Simulation summary

compound  space group  case  theory  remark  result
TiSi2  Cmcm  randomly placed Ti atoms on Si sites, 12.1 per 100 lattice sites, or 18% of the Si sites  GGA-PBEsol  a cell changed shape, which a film might not allow  root-mean-square displacement of the atoms from their lattice sites 0.25 Å; largest principal strain against the perfect crystal at equal volume (in any cell, uncertain by up to 2 points) 4.4 %
TaN  Fm-3m  Si randomly substituted for Ta, defect-to-lattice-site ratio 12.0:100, corresponding to 24% of the tantalum positions  GGA-PBEsol  the perfect host distorts too; part may come from the host's own distortion; many defects may have changed form on relaxing  root-mean-square displacement of the atoms from their lattice sites 0.32 Å; largest principal strain against the perfect crystal at equal volume (in any cell, uncertain by up to 2 points) 1.4 %
TiN  Fm-3m  Al randomly substituted for Ti, defect-to-lattice-site ratio 2.9:100, corresponding to 6% of the titanium positions  GGA-PBEsol  -  root-mean-square displacement of the atoms from their lattice sites 0.03 Å; largest principal strain against the perfect crystal at equal volume (in any cell, uncertain by up to 2 points) 0.2 %
WSi2  I4/mmm  randomly located nitrogen interstitial defects (N_i), 3.2 defects per 100 lattice sites  GGA-PBEsol  -  root-mean-square displacement of the atoms from their lattice sites 0.09 Å; largest principal strain against the perfect crystal at equal volume (in any cell, uncertain by up to 2 points) 0.9 %; mean number of Si neighbors of an interstitial 2.2; mean number of W neighbors of an interstitial 2
Co  P6_3/mmc  Si randomly substituted for Co, 12.0 defects per 100 lattice sites, initialized ferromagnetically  GGA-PBEsol  -  root-mean-square displacement of the atoms from their lattice sites 0.06 Å; largest principal strain against the perfect crystal at equal volume (in any cell, uncertain by up to 2 points) 0.4 %
TaC  Fm-3m  W randomly substituted for Ta, defect-to-lattice-site ratio 12.0:100, corresponding to 24% of the tantalum positions  GGA-PBEsol  -  root-mean-square displacement of the atoms from their lattice sites 0.05 Å; largest principal strain against the perfect crystal at equal volume (in any cell, uncertain by up to 2 points) 0.2 %
TiAl3  I4/mmm  Ti randomly substituted for Al, DO22 structure, 6.2 defects/100 lattice sites = 8% of Al positions  GGA-PBEsol  -  root-mean-square displacement of the atoms from their lattice sites 0.04 Å; largest principal strain against the perfect crystal at equal volume (in any cell, uncertain by up to 2 points) 1.1 %
CuAl2  I4/mcm  randomly placed Cu atoms on Al sites, 11.9 per 100 lattice sites, or 18% of the Al sites  GGA-PBEsol  the lattice partly rebuilt itself on relaxing; a cell changed shape, which a film might not allow  root-mean-square displacement of the atoms from their lattice sites 0.24 Å; largest principal strain against the perfect crystal at equal volume (in any cell, uncertain by up to 2 points) 10.0 %
HfN  Fm-3m  randomly placed Ti atoms on Hf sites, 2.9 per 100 lattice sites, or 6% of the Hf sites  GGA-PBEsol  -  root-mean-square displacement of the atoms from their lattice sites 0.02 Å; largest principal strain against the perfect crystal at equal volume (in any cell, uncertain by up to 2 points) 0.3 %
RhAl  Pm-3m  randomly placed Rh vacancies, 2.8 per 100 lattice sites, or 6% of the Rh sites  GGA-PBEsol  -  root-mean-square displacement of the atoms from their lattice sites 0.05 Å; largest principal strain against the perfect crystal at equal volume (in any cell, uncertain by up to 2 points) 0.2 %
AlTi3  P6_3/mmc  antisite mixing between the sublattices, LRO parameter 0.00, ordered = 1, random = 0  GGA-PBEsol  -  root-mean-square displacement of the atoms from their lattice sites 0.09 Å; largest principal strain against the perfect crystal at equal volume (in any cell, uncertain by up to 2 points) 1.1 %
ScAl3  Pm-3m  antisite mixing between the sublattices, LRO parameter 0.00, ordered = 1, random = 0  GGA-PBEsol  the lattice partly rebuilt itself on relaxing; a cell changed shape, which a film might not allow  root-mean-square displacement of the atoms from their lattice sites 0.52 Å; largest principal strain against the perfect crystal at equal volume (in any cell, uncertain by up to 2 points) 20.3 %
Rh2Si  Pnma  randomly placed Si vacancies, 6.2 per 100 lattice sites, or 19% of the Si sites  GGA-PBEsol  the perfect host distorts too  root-mean-square displacement of the atoms from their lattice sites 0.10 Å; largest principal strain against the perfect crystal at equal volume (in any cell, uncertain by up to 2 points) 1.0 %
MoSi2  I4/mmm  randomly placed interstitial N atoms, 3.2 per 100 lattice sites  GGA-PBEsol  -  root-mean-square displacement of the atoms from their lattice sites 0.09 Å; largest principal strain against the perfect crystal at equal volume (in any cell, uncertain by up to 2 points) 0.6 %; mean number of Si neighbors of an interstitial 2.3; mean number of Mo neighbors of an interstitial 2
CoSi2  Fm-3m  randomly distributed Co vacancies, defect-to-lattice-site ratio 2.9:100, corresponding to 9% of the cobalt positions  GGA-PBEsol  -  root-mean-square displacement of the atoms from their lattice sites 0.05 Å; largest principal strain against the perfect crystal at equal volume (in any cell, uncertain by up to 2 points) 0.3 %
NiAl  Pm-3m  randomly placed Al atoms on Ni sites, 11.8 per 100 lattice sites, or 24% of the Ni sites  GGA-PBEsol  a cell changed shape, which a film might not allow  root-mean-square displacement of the atoms from their lattice sites 0.26 Å; largest principal strain against the perfect crystal at equal volume (in any cell, uncertain by up to 2 points) 5.9 %
NiSi  Pnma  Ge randomly substituted for Si, defect-to-lattice-site ratio 6.2:100, corresponding to 12% of the silicon positions  GGA-PBEsol  -  root-mean-square displacement of the atoms from their lattice sites 0.04 Å; largest principal strain against the perfect crystal at equal volume (in any cell, uncertain by up to 2 points) 0.7 %
VSi2  P6222  randomly placed Si vacancies, 3.2 per 100 lattice sites, or 5% of the Si sites  GGA-PBEsol  -  root-mean-square displacement of the atoms from their lattice sites 0.06 Å; largest principal strain against the perfect crystal at equal volume (in any cell, uncertain by up to 2 points) 0.3 %
CoSi  P2_13  randomly distributed Co vacancies, defect-to-lattice-site ratio 3.1:100, corresponding to 6% of the cobalt positions  GGA-PBEsol  -  root-mean-square displacement of the atoms from their lattice sites 0.04 Å; largest principal strain against the perfect crystal at equal volume (in any cell, uncertain by up to 2 points) 0.1 %
Ru2Si  Pnma  antisite mixing between the sublattices, LRO parameter 0.74, ordered = 1, random = 0  GGA-PBEsol  -  root-mean-square displacement of the atoms from their lattice sites 0.23 Å; largest principal strain against the perfect crystal at equal volume (in any cell, uncertain by up to 2 points) 1.8 %
HfAl3  I4/mmm  antisite mixing between the sublattices, D0_22 phase, LRO parameter η = 0.75, 1 = fully ordered, 0 = fully disordered  GGA-PBEsol  -  root-mean-square displacement of the atoms from their lattice sites 0.10 Å; largest principal strain against the perfect crystal at equal volume (in any cell, uncertain by up to 2 points) 2.8 %
AlIr  Pm-3m  Cu randomly substituted for Al, defect-to-lattice-site ratio 2.8:100, corresponding to 6% of the aluminum positions  GGA-PBEsol  -  root-mean-square displacement of the atoms from their lattice sites 0.02 Å; largest principal strain against the perfect crystal at equal volume (in any cell, uncertain by up to 2 points) 0.1 %
TiC  Fm-3m  randomly distributed C vacancies, defect-to-lattice-site ratio 5.8:100, corresponding to 12% of the carbon positions  GGA-PBEsol  -  root-mean-square displacement of the atoms from their lattice sites 0.06 Å; largest principal strain against the perfect crystal at equal volume (in any cell, uncertain by up to 2 points) 0.2 %
IrSi  Pnma  randomly placed Si atoms on Ir sites, 6.0 per 100 lattice sites, or 12% of the Ir sites  GGA-PBEsol  part may come from the host's own distortion; a cell changed shape, which a film might not allow  root-mean-square displacement of the atoms from their lattice sites 0.20 Å; largest principal strain against the perfect crystal at equal volume (in any cell, uncertain by up to 2 points) 8.3 %